First-principles data

When ordered Ga0.5Al0.5N (space group P4/nmm) is calculated with DFT-LDA, the mean atomic volume is 8.7 Å^3/atom. We ran HSE06 hybrid DFT on the Ti-Ta-Nb compound TiTaNb2 (space group Pmmm) and found that its mean atomic volume is 17.7 Å^3/atom. We ran SCAN on the Ti-V-Mo-Co compound TiVMoCo (space group F-43m) and found that its mean atomic volume is 13.4 Å^3/atom. We ran PET-OMat-S (machine-learned potential) on Ca2Rh3Mg (space group R-3m) and found that its mean atomic volume is 19.0 Å^3/atom. We ran HISS on the cobalt silver telluride CoAgTe4 (space group P2/m) (external pressure of 1.5 GPa) and found that its mean atomic volume is 24.8 Å^3/atom. We ran MACE-MPA-0+D3(BJ) (machine-learned potential) on AsGe2PSe2 (space group P-1) and found that its mean atomic volume is 23.5 Å^3/atom. When the Hf-Zr-Co-Ni compound HfZrCoNi (space group Amm2) is calculated with HSE12s, the mean atomic volume is 16.0 Å^3/atom. We ran DFT (PBEsol) on the Pt-Zn compound PtZn3 (space group I4/mmm) and found that its mean atomic volume is 13.7 Å^3/atom.